Computed values

With r²SCAN-D4//ωB97X-D3(BJ), we obtain for gaseous PMe3 (name: trimethylphosphine) (remark: not checked against measurements) an ionization energy (adiabatic) of 7.51 eV.

With optB88-vdW//rev-vdW-DF2, we obtain for the cleavage of adsorbed CH₃C into CH₃* and C* at the IrSi(011) surface terminated by Si atoms (Miller indices for b < a < c) (remark: not checked against measurements) an energy change of the surface reaction, each species adsorbed on its own of 0.60 eV.

Calculations on the aqueous reaction H2O + Ge(OH)3(OGe(OH)3) → Ge(OH)4 + Ge(OH)4 (undissociated molecules at 1 mol/L in pure water, no explicit solvent) with LC-ωPBE-D3(BJ)/SMD//B3LYP-D4 (remark: checked against only a few measurements) yield a ΔrG(25 °C) of -6.9 kJ/mol.

With RPBE on r²SCAN geometries, we obtain for interstitial Ta (Taᵢ) diffusion in cubic ZrN in Fm3̄m, No. 225 (remark: not checked against measurements) a migration barrier in all three dimensions of 1.17 eV and a solution energy at the highest saddle point, relative to bulk Ta of 11.49 eV.

Calculations on the N_O defect in a W(110)/m-HfO₂(010)/W(110) MIM structure with 5.6 additional O atoms per nm² (1.7 Å from the electrode's outer plane at interface 1, at a site bonded to 2 Hf + 2 W, 9.4×10¹³ per cm²) with LAK (remark: one site in one model) yield a number of electrons donated to the metal gate by the defect, Bader partitioning of -0.34 and a Bader charge on N of -1.67 e.

With DD-PBE0 on HSE06 geometries, we obtain for Na_Hf in monoclinic HfO₂ in P2₁/c, No. 14 (charge -2, spin 1/2, about C1 symmetry, nucleus: Hf with 7 O at 2.04 to 2.26 Å, 4.01 Å from the atom with the most spin) (remark: this charge is never the stable one) a spin-up minus spin-down electron count in the atom's Voronoi cell of 0.007 electrons.

Calculations on MoF₆ + BH₃ → MoHF₅ + BH₂F (gas-phase ligand exchange) with PBE0-D3(BJ)//ωB97X-D3(BJ) (remark: not checked against measurements) yield a ΔH‡ (298 K, singlet path, vs. separated reactants) of 20.3 kJ/mol.

With r²SCAN+rVV10, we obtain for the reaction OH* + MeSO3H → O3SMe* + H2O (surface group's replacement) on β-Ga₂O₃(010), hydroxylated, terminal OH 5.8 nm⁻², bridging OH 5.8 nm⁻² (1.37 nm² cell) a length of the newly formed Ga-O bond in the product of 1.93 Å.

With r²SCAN, we obtain for an In atom (bonded to 5 O; 3.69 Å from the defect) at an O vacancy (charge +2; the missing O was bonded to 4 Zn; nearest metals Zn at 1.7 Å, Zn at 2.1 Å, Zn at 2.9 Å, Zn at 2.9 Å and Zn at 3.0 Å) in amorphous ternary oxide containing indium and zinc in a mole ratio of 1 to 5 (remark: not checked against measurements; a learned potential made the glass; without the cell's charged background, about 0.2 eV higher per unit of positive charge; with the core hole its sign may differ) an initial-state In 1s binding energy relative to the average for indium in the defect-free film of 0.01 eV and an initial-state In 1s core-level binding energy shift relative to the same atom in the defect-free structure of 0.05 eV.

Calculations on the Oᵢ-Zr_Si associate in alpha-quartz SiO₂ (charge +2, spin 1, about C1 symmetry, nucleus: O with 1 O at 1.22 Å, part of the defect and with the most spin) with PBEsol on HSE06 geometries yield a ¹⁷O isotropic hyperfine coupling constant of -13.2 MHz, an anisotropic ¹⁷O hyperfine coupling constant b (A∥ = a + 2b) of 49.6 MHz, a ¹⁷O quadrupole coupling constant of -9.02 MHz and a spin-up minus spin-down electron count in the atom's Voronoi cell of 1.081 electrons.

Calculations on a regular Si-Si bond with added H near the interface of Si4O5N2 on Si(001) (1.0 Å into the Si from interface 1) with r²SCAN (remark: one site in one model; the passivant doesn't stay bonded at the defect; not checked against measurements) yield an energy of the passivation reaction with respect to free H₂ molecules, for a Fermi level at the center of the Si bandgap (negative values exothermic) of 0.45 eV.

Calculations on the gas-phase reaction [ZnCl(SH)]2 → 2 ZnCl(SH) with ωB97M-V//PBE0-D3(BJ) (remark: not checked against measurements) yield an enthalpy of dissociation at 298 K of 94.6 kJ/mol, a ΔG (298 K, 1 bar) of 43 kJ/mol, a ΔG (500 K, 1 bar) of 7 kJ/mol and a ΔG (700 K, 1 bar) of -29 kJ/mol.

Calculations on wurtzite Al0.75Sc0.25N with Hf on 6.25% of the cation sites and compensating vacancies on 2.08% of the cation sites ((0001) film at +2% biaxial strain, one quasi-random Al32Sc12Hf3N48 cell) with r²SCAN+rVV10 yield a volume per cation of 23.18 Å³, a c-to-a ratio of 1.438, a mean wurtzite internal parameter u of 0.4158 and a σ∥ (mean in-plane stress, tensile positive) of 5.6 GPa.

Calculations on wurtzite GaN doped with 41.7% Sc on the cation sites ((0001) film at -2% biaxial strain, one quasi-random Ga28Sc20N48 cell) with r²SCAN+rVV10 (remark: this method missed its lab check) yield an ε∞ perpendicular to c of 5.77 and an optical dielectric constant along the c-axis of 5.96.

Calculations on a single gas-phase pair of neutral Sn and Te atoms (lowest electronic state found, relative to the separate atoms) with scalar-relativistic r²SCAN (remark: not checked against measurements) yield an interaction energy ΔE_int at 1.4 Å of 53.27 eV, an interaction energy ΔE_int at 1.5 Å of 34.86 eV, an interaction energy ΔE_int at 1.6 Å of 22.32 eV, an interaction energy ΔE_int at 1.8 Å of 7.564 eV, an interaction energy ΔE_int at 2 Å of 0.446 eV and an interaction energy ΔE_int at 2.2 Å of -2.761 eV.

With B3LYP-D4/C-PCM with no outer waters, we obtain for the aqueous species TaO(OH)₅²⁻ (octahedral, singlet) a d(Ta–O_oxo) of 1.816 Å, a length of the shortest Ta–OH bond of 2.037 Å and a longest Ta–OH bond of 2.171 Å.